| formula | symmetry | case | method | remark | result |
|---|---|---|---|---|---|
| bare Ru(0001) vs. a-SiO$_{2}$ (4.1 OH/nm²) | - | initial uptake of bis(2,4-dimethylpentadienyl)ruthenium after the inhibitor acetylacetone (enol) (100 Pa; a full layer wherever it stays), precursor pressure of 10 Pa | transition-state theory on r2SCAN+rVV10 (no better than guessing on published processes) | this method missed its lab check on sticking probabilities; first steps on ideal surfaces, not a film's selectivity; one patch of a glass that a learned potential made; the slab has a lower form; this approach missed its lab check on selectivity; uptake on Ru(0001) may be too high; uptake on SiO2 is rough | log10 of the ratio of the uptake rate on Ru(0001) to that on SiO$_{2}$ at 150 °C -1.0; log10 of the ratio of the uptake rate on Ru(0001) to that on SiO$_{2}$ at 250 °C -2.0; log10 of the ratio of the uptake rate on Ru(0001) to that on SiO$_{2}$ at 350 °C -2.0 |
| reaction of the H$_{2}$PO$_{4}$⁻ anion with SiF$_{3}$–OSi(OH)$_{3}$ (model compound for SiO$_{2}$) that cleaves the Si–O linkage in water | - | 3 extra explicit H2O, [etchant] = 1 M, associative pathway | ωB97M-V/C-PCM//B3LYP-D4 | this method missed its lab check | free energy of the pre-reaction complex with respect to the isolated reactants at 25 °C -9.1 kJ mol⁻¹; ΔG for forming the first intermediate, an adduct, from the separate reactants at 25 °C -36.3 kJ mol⁻¹; G(TS2) − ΣG(isolated reactants) for the Si–O bond-forming step at 25 °C -14.2 kJ mol⁻¹; second-intermediate free energy referenced to the free reactants (adduct, 25 °C) -25.1 kJ mol⁻¹; ΔG(INT3, adduct) vs. separated reactants at 25 °C -15.9 kJ mol⁻¹; fourth transition-state free energy with respect to infinitely separated reactants (hydrogen transfer, 25 °C) 4.6 kJ mol⁻¹ |
| isolated neutral Sn–I diatomic system | - | for the lowest state found, signed by the polarity of the iodine end | scalar-relativistic r2SCAN | - | electric dipole moment μ(r = 0.35 Å) 2.77 D; electric dipole moment μ(r = 0.4 Å) 3.33 D; electric dipole moment μ(r = 0.45 Å) 1.04 D; electric dipole moment μ(r = 0.5 Å) 0.88 D; electric dipole moment μ(r = 0.6 Å) -0.24 D; electric dipole moment μ(r = 0.7 Å) 0.44 D |
| reaction of the OH⁻ anion with Hf(OH)$_{3}$–OHf(OH)$_{3}$ (model compound for HfO$_{2}$) that cleaves the Hf–O linkage in water | - | no further explicit waters, etchant at 1 mol/L, hydrolysis | ωB97M-V/C-PCM//B3LYP-D4 | this method missed its lab check; the metal has fewer neighbors than in many solids, so may react far more easily than its film; the metal may hold too few waters; with so few waters the separated reactants lie too high, so the etchant seems too reactive; ωB97M-V's barriers on metals are below measured ones; forms with a further bridge, which can be much lower, were left out | ΔG‡(25 °C, largest rise from reactants or any earlier minimum) 121.7 kJ mol⁻¹; log10 of the Eyring rate constant per bond (s⁻¹) at 25 °C and 1 M etchant -8.5 |
| BaGa2H2 | P-3m1 | r2SCAN structure | PBEsol + Boltzmann transport with a constant relaxation time | the same calculation in r2SCAN missed its lab check on Hall coefficients for a constant mean free path; the mean Hall coefficient's sign depends on the scattering that is assumed | ordinary Hall effect (OHE) coefficient in a weak a-axis magnetic field at 295 K (negative for electrons) -56.7 ×10⁻¹⁰ m³/C; ordinary weak-field Hall coefficient at 295 K with the field along the c axis (negative for electron-like carriers) 171 ×10⁻¹⁰ m³/C; ordinary Hall coefficient R$_{0}$ in the weak-field limit at 295 K, averaged over directions (negative for electron-like carriers) 19.4 ×10⁻¹⁰ m³/C |
| gas-phase dissociation SnMe2(OH)2⁻ → SnMe(OH)2 + CH3⁻ | - | - | ωB97M-V//ωB97X-D3(BJ) | not checked against measurements | ΔE of dissociation at 0 K 2.86 eV |
| tetragonal YCuAs$_{2}$ | P4/nmm | r2SCAN-relaxed structure | LAK | - | v$_{F}$ (Fermi-surface average) 11.9 ×10⁵ m/s |
| rutile modification of TiO$_{2}$ | - | (101) film at -3% biaxial strain, space group P21/c, the ideal rutile cell's axes, single domain at 0 K and fixed strain | DFT (PBEsol) | the same calculation in r2SCAN+rVV10 missed its lab check; undoped rutile TiO2 comes out much too soft | smallest eigenvalue of the static dielectric tensor 156; second-largest principal static dielectric constant 199; maximum static dielectric eigenvalue ε$_{max}$ 540 |
| hydroxylated monoclinic HfO2(-111), with 2.3 terminal OH and 2.3 bridging OH per nm² | - | 1.31 nm² cell | r2SCAN+rVV10 | - | slab highest occupied molecular orbital (HOMO) energy, E − E$_{vac}$ -7.01 eV; vacuum-referenced conduction band minimum (CBM) of the slab -2.15 eV |
| amorphous oxide with a metal composition of In:Ga:Zn = 3:1:2 | - | In atom (bonded to 5 O at 2.07 to 2.26 Å), melt-quench model no. 4, without defects | r2SCAN with semicore states | such values missed their lab check, which had only other elements; a learned potential made the glass | C_Q (e²qQ/h) of ¹¹⁵In 368 MHz |
| β-Si$_{3}$N$_{4}$(0001) at surface densities of 6.0 F nm⁻² and 6.0 NH nm⁻² | - | etch step (*N)2(*NH)SiF + HCl(g) → (*N)2SiClF···*NH2 (HCl adding across the Si-N back bond (to *NH)), 1.50 nm² slab model | r2SCAN+rVV10 | - | out-of-plane dipole change per cell at the transition state (relative to the surface before reaction, positive outwards) -0.80 e Å; dipole change Δμ per cell along the outward surface normal (adsorbed-product state minus starting surface) -0.33 e Å |
| gas-phase EI fragmentation pathway SiCl(OH)$_{3}$ + e⁻ → Si(OH)$_{3}$ + Cl⁺ + 2e⁻ | - | - | B2GP-PLYP-D3(BJ)//ωB97X-D3(BJ) | not checked against measurements | reaction threshold energy from thermochemistry at 0 K 17.89 eV |